Cu2ZnSnSSe3 in No. 8, Br_Se center (site 1 of 2), 1 out of 12; PBEsol; theoretical energy gap between occupied and unoccupied states 0.000 eV
wurtzite magnesium monoxide(11-20) surface in No. 186, slab thickness = 9.9 Å; r2SCAN; IP 5.87 eV [measured: MgO (Fm-3m): ionisation energy = 9.1 eV (UPS)]
B2 AuZn in No. 221, In_Au center, 25% In doping; r2SCAN; lattice constant a 3.206 angstrom; mean dopant–neighbour distance over the 8 closest atoms 2.811 angstrom; ΔV/V (per-atom volumes) 5.252 %
zirconium pentatelluride in No. 63; r²SCAN+D3(BJ); mean atomic volume 33.8 Å³ per atom
TaVC(11-20) surface in No. 156, slab thickness = 4.5 Å; r2SCAN; WF 3.68 eV
SiSn in F-43m, (110) surface, 4.3 Å film, hydrogen-capped; PBEsol (remark: doubtful: it includes the strain energy of another functional's geometry); surface formation energy with respect to the bulk and H2 molecules 0.285 J m⁻²
Al2SeS in No. 160; PBE+D3(BJ); E_f -0.78 eV/atom
B1 cadmium(II) selenide, V_Cd^× center, 32-atom supercell, Cd-rich conditions; PBE; energy of formation 1.86 eV
ZrSSe in No. 156, I_Se center, 1 out of 9; PET-OMat-S+D3(BJ) (machine-learned potential); energy of substitution -0.19 eV
GaAlAsSb in No. 25, As_Ga^× center, supercell of 32 atoms; PBE+D3(BJ); theoretical largest E_g near the Fermi energy 0.209 eV; theoretical energy gap between occupied and unoccupied states 0.209 eV
aluminium antimonide(110) surface in No. 216, slab thickness = 15.2 Å; PBEsol; theoretical band-gap energy 0.45 eV [measured: bulk AlSb (sphalerite, F-43m): band gap = 1.6 eV (298 K)]
PbSi5C6 in P31m; PBEsol; theoretical minimum vertical band gap 2.523 eV
HfSSe, freestanding sheet; LDA; IP 5.81 eV
tellurium(IV) oxide(010) surface in No. 19, slab thickness = 4.9 Å; PBEsol; IP 5.65 eV
TaNbC2(010) surface in No. 166, slab thickness = 9.4 Å; PBEsol; surface energy 3.48 J m⁻²
dibismuth tritelluride in No. 166, V_Bi^× center, supercell of 35 atoms; LDA (remark: doubtful: the moment doesn't fit the electron count, so bands are partly filled on this k-mesh); net spin magnetization integrated over the cell 0.596 Bohr magnetons; highest spin magnetic moment among all atomic sites 0.102 Bohr magnetons